First-principles data

Task: estimate the HSE06 hybrid DFT result for Cr on Mg's site in MgO (Fm-3m) (charge +2, spin 1, about C2h symmetry, nucleus: Cr with 6 O at 1.92 to 1.99 Å, part of the defect and with the most spin) (remark: transition-metal guests' couplings missed their lab check; the orbital term is left out, and may be large).
Answer: ⁵³Cr isotropic HFCC a_iso 28.7 MHz and anisotropic hyperfine constant b of ⁵³Cr (A∥ = a + 2b) -13.5 MHz